Formula; Symmetry; System; Method; Remark; Result
monoclinic FNaO4SZn; C2/c; -; HSE06; -; "unit cell dimension a 6.712 Å; lattice parameter b 8.636 Å; unit-cell edge length c 7.160 Å"
monoclinic AgSb3Sn2; Cc; neutral Sb vacancy (site 3 of 3), supercell size: 36 atoms; SG4; -; electronic DOS in a window of about ±0.4 eV centered on the Fermi energy 0.246 states/eV per atom
trigonal Ni3Zn2Zr (10-10) surface; P-3m1; 3.6 Å thin film; HSE06; -; calculated bandgap energy 0.0 eV
orthorhombic C2Fe2La (010) surface; Fddd; 4.3 Å thin film; optB88-vdW; -; electronic DOS in a window of about ±0.2 eV centered on the Fermi energy 0.833 states/eV per atom
tetragonal CoFePt (110) surface; I4mm; 7.6 Å thin film; HSE06; -; "electronic DOS in a window of about ±0.2 eV centered on the Fermi energy 0.325 states/eV per atom; spin polarisation in the vicinity of the Fermi level -41.14 %; largest single-site spin moment (m_max) 3.481 μ_B"
SrReO3; C2/m; Nb substituting for Re, 1 in 6; HSE06; -; "calculated largest spacing between adjacent energy levels near the Fermi level 1.791 eV; calculated gap between the highest occupied and lowest unoccupied levels 1.791 eV; net spin magnetic moment per cell 2 μ_B; largest single-site spin moment (m_max) 0.727 μ_B"
cubic Ga2NTi3; P4_132; substitutional S on the N site, 1/4 substitution; HSE06; -; ΔE_sub 0.5 eV
monoclinic BiLiSe4Sn2; P2/m; substitutional Zn on the Bi site, 1/4 substitution; optB88-vdW; doubtful: it includes the strain energy of another functional's geometry; ΔE_sub 0.2 eV
tetragonal O4RuTa (110) surface; I4_1md; 4.8 Å thin film; HSE06; doubtful: it includes the strain energy of another functional's geometry; surface energy 1.4 J m-2
tetragonal Al3NiRh2; P4/mmm; neutral Al vacancy (14-fold site), supercell size: 24 atoms; r2SCAN; -; "average outward relaxation of the first-neighbor shell around the defect -0.013 Å; displacement d_max of the most displaced host atom 0.068 Å"
Mg5ZnN4; Pmmn; -; GW (G₀W₀@r2SCAN); -; "calculated largest spacing between adjacent energy levels near the Fermi level 2.071 eV; calculated gap between the highest occupied and lowest unoccupied levels 2.071 eV"
Sr6S5Se; C2/m; (010) surface, 19.1 Å film; v2-sregTM; -; VBM depth below vacuum 4.2 eV
orthorhombic CoGe2Y (001) surface; Cmcm; 6.1 Å thin film; PBEsol; -; surface energy 1.4 J m-2
rhombohedral NiO6PtSr3; R-3c; neutral F interstitial, 44-atom simulation cell, with respect to the elemental phases; r2SCAN+rVV10; doubtful: it includes the strain energy of another functional's geometry; ΔEf -1.6 eV
tetragonal In3Pd12W; P4/mmm; -; HSE12s; -; electronic DOS in a window of about ±0.4 eV centered on the Fermi energy 0.286 states/eV per atom
tetragonal As2HfMn4 (100) surface; P4_2/mnm; 3.5 Å thin film; HSE06; -; magnetization M 2.4 μB per atom